Calculated properties

r2SCAN+rVV10 gives polar orthorhombic (Pca21) ZrO2 with Gd on 12.5% of the cation sites and compensating vacancies on 3.12% of the O sites ((001) film at +2% biaxial strain, one quasi-random Zr28Gd4O62 cell) (remark: a more distorted form of the stress-free polar phase is lower) a mean Bader charge of Gd of 2.22 e, a mean Bader charge of Zr of 2.68 e and a mean Bader charge of O of -1.35 e.
r2SCAN+rVV10 predicts that antipolar orthorhombic (Pbca) HfO2 doped with 6.25 cat.% Gd, charge-compensated by oxygen vacancies on 1.56% of the O sites (polar-phase (001) in-plane lattice, ε∥ = +3%, this phase in its lowest-energy epitaxial orientation, single quasirandom Hf30Gd2O63 supercell) has a mean Bader charge of Gd of 2.22 e, a mean Bader charge of Hf of 2.73 e and a mean Bader charge of O of -1.37 e.